First-principles data

formula; space group; functional; V/N [Å3/atom]
ThCo2GeAs; I4mm; DFT-r2SCAN; 17